* initially clean TiN(100) with 8.4 Cl atoms added per nm², recoil ejection of TiCl from the surface, individual trajectory after a 10.87 eV surface-normal kick toward the vacuum on TiCl as a whole, linked to the slab by 5 Ti–N bonds, its Ti located 2.21 Å below the uppermost atom, 0.71 nm² cell at 0 K: r²SCAN molecular dynamics kinetic energy of the TiCl along the normal (at 224.99 fs) 1.11 eV